Simulation summary

DFT-r2SCAN predicts that Ba3CuIn2 (space group C2/c) has a mean Ba Bader volume of 35.3 Å3, a mean Cu Bader volume of 33.2 Å3 and a mean In Bader volume of 45.5 Å3.
r²SCAN+U gives NpRhO4 (space group I4_1md) an electric field gradient (EFG) Vzz at rhodium nuclei of 4.15 ×10²¹ V/m² and an asymmetry parameter η of the Rh EFG tensor of 0.56.
DFT-r2SCAN gives AlVFe2 (space group P4/mmm) a ΔEf of -0.20 eV/atom.
r²SCAN+rVV10 predicts that BaAg2Cs3Cl9 (space group P-3m1) has a mean atomic volume of 30.8 Å3/atom.
DFT-r2SCAN gives AuCsO2 (space group Cmcm) an occupation n_5p per Cs atom of 5.9, a DOS-weighted average of E − E_VBM over occupied Cs 5p states of -7.75 eV, an occupation n_5d per Au atom of 8.8, a DOS-weighted average of E − E_VBM over occupied Au 5d states of -4.16 eV, an occupation n_2p per O atom of 5.0 and a DOS-weighted average of E − E_VBM over occupied O 2p states of -2.88 eV.
r²SCAN+rVV10 gives VCsSe3 (space group C222_1) a mean Cs Bader volume of 34.8 Å3, a mean V Bader volume of 9.5 Å3 and a mean Se Bader volume of 31.7 Å3.
r²SCAN+U predicts that Co2FeF6 (space group C2/m) has a C11 of 163 GPa, a C12 of 96.0 GPa, a C13 of 85.5 GPa, a C22 of 155 GPa, a C23 of 82.3 GPa and a C33 of 99.6 GPa.
DFT-r2SCAN gives Y2MnC2 (space group C2/m) an occupation n_4d per Y atom of 1.9, an occupation n_3d per Mn atom of 5.6, an EF-referenced center of mass of the occupied Mn 3d partial DOS of -2.74 eV, an occupation n_2p per C atom of 3.4 and an EF-referenced center of mass of the occupied C 2p partial DOS of -2.59 eV.
DFT-r2SCAN gives Au3Ag7Sb (space group P3m1) an Ag 4d projected DOS at the Fermi level (states/eV per Ag atom) of 0.044, an Au 5d projected DOS at the Fermi level (states/eV per Au atom) of 0.084, a Sb 5s projected DOS at the Fermi level (states/eV per Sb atom) of 0.073 and a Sb 5p projected DOS at the Fermi level (states/eV per Sb atom) of 0.58.
DFT-r2SCAN gives Ir2MnCa2 (space group Immm) a magnitude of CQ(Mn) of 75.5 MHz and a highest zero-field quadrupole resonance frequency of the Mn nuclei of 21.2 MHz.
r²SCAN+rVV10 predicts that CdHgAt4 (space group P-4m2) has a conduction-band effective mass of 0.15 m_0.
r²SCAN+rVV10 gives GaZnSb2 (space group I-42d) a ΔEf of -0.05 eV/atom.